AlSi6C7H [#164] by r²SCAN+rVV10 => theoretical density 3.02 g/cm3, energy relative to the most stable decomposition products 65 meV atom⁻¹, E_coh per atom 6.17 eV/atom
bismuth sulfide BiS2 [#36], (131) surface by r²SCAN+rVV10 => surface formation energy 0.5 J/m^2
Lu2HgSe2S2 [#166] by r²SCAN+rVV10 => theoretical density 6.71 g/cm3, energy relative to the most stable decomposition products 157 meV atom⁻¹, E_coh per atom 4.59 eV/atom
B2 PdCu by r2SCAN => bulk modulus B 174 GPa
rubidium cadmium bromide RbCdBr3 [#62], (120) surface by r2SCAN => E_vac − E_VBM 6.9 eV
In2Se2S [#166] by r²SCAN+rVV10 => V/N 25 Å^3/atom
tantalum vanadium phosphide Ta3VP4 [#25] by PBEsol => theoretical density 10.03 g/cm3, energy relative to the most stable decomposition products 18 meV atom⁻¹, total DOS at the Fermi energy 0.06 per eV per atom
Ta-Pd-Al compound TaPd12Al3 [#123], (114) surface by r2SCAN => surface formation energy 1.6 J/m^2
LaYS3 [Ibca] by PBEsol, at the ground state's structure => estimated E_C − E_5d(Ce³⁺) 0.07 eV
Ho2Rh12As7 [P-3], (21-31) surface by r2SCAN => surface formation energy 1.4 J/m^2
Cd5Te4S [#160] by G0W0 with spin-orbit coupling => calculated band gap 1.1 eV
FeOsO4 [C2/m] by r2SCAN => maximum on-site magnetic moment 3.66 Bohr magnetons, magnetization 0.00 T, lowest energy among non-FM spin configurations, referenced to FM -11.6 meV per magnetic atom
Hf3AsN3 [P-31m] by r2SCAN => modulus of elasticity in shear 59 GPa, Young's modulus of elasticity 155 GPa
Ba3CaMgSi2N6 [#2] by r2SCAN => calculated band gap 2.2 eV
Ti2Ge2N [#194] by r²SCAN, harmonic => minimum optical phonon frequency at q = 0 (r2SCAN, imaginary given as negative) 61 cm⁻¹, highest optical phonon frequency at the Gamma point calculated with r2SCAN without LO/TO splitting 562 cm⁻¹, ω_min at cell-doubling q-points (r2SCAN, negative if imaginary) 37 cm⁻¹, largest imaginary phonon frequency (r2SCAN, given as negative, 0 if none) 0 cm⁻¹, maximum phonon energy ħω_max (r²SCAN) 562 cm⁻¹, avg. phonon freq. (DFT, r2SCAN) 267 cm⁻¹
sodium bismuth sulfide NaBiS2 [#15] by r²SCAN+rVV10 => bulk modulus B 32 GPa
YThSi2 [C2/c], (001) surface by RPBE => RPBE-calculated nitrogen adsorption energy ΔE_N* -1.05 eV
La17CmO24Cl6 [#10] by r2SCAN (remark: the magnetic order is undecided) => maximum on-site magnetic moment 6.54 Bohr magnetons, magnetization 0.09 T, lowest energy among non-FM spin configurations, referenced to FM 0.0 meV per magnetic atom
lithium indium selenide LiInSe2 [#115], (113) surface by r²SCAN+rVV10 => surface formation energy 0.6 J/m^2
NaLi5LaSb3 [R3m] by r²SCAN+rVV10 => V/N 22 Å^3/atom
yttrium scandium oxide YScO3 [#185] by r2SCAN => calculated band gap 3.7 eV; vs observed: YScO3 (amorphous): band gap 6.0 eV (film)
MoIrPt2 [C2/m] by r2SCAN => ΔH_f -0.3 eV/atom
PdP4F12 [I-43m], (110) surface by r²SCAN+rVV10 => surface formation energy 0.1 J/m^2
Cu(HSO4)2 [#14] by r²SCAN+U => calculated band gap 2.2 eV
barium copper niobium oxide Ba2CuNbO6 [#225], (331) surface by r2SCAN (remark: may be polar) => surface formation energy 1.1 J/m^2
Ti6GaC5Sb [#164] by r2SCAN => net spin moment 0.0 μ_B/atom
hexagonal GaTe by r2SCAN => net spin moment 0.0 μ_B/atom
lithium indium sulfide LiInS2 [#141] by r2SCAN => ΔH_f -1.1 eV/atom
neodymium copper oxide NdCuO3 [#167] by r2SCAN (remark: 4f moments left out) => net spin moment 0.0 μ_B/atom
rock salt CaO by r²SCAN (on a learned potential's structures, which DFT didn't relax again where its forces were small, with any size correction from that potential's own relaxations) => V_O hopping barrier E_mig for the easiest percolating pathway 1.94 eV
TlMo(PO4)3 [R-3] by HSE06 => calculated band gap 3.0 eV
Cs2Rb6K6Si4Te3F24 [#107] by r2SCAN => bulk modulus B 18 GPa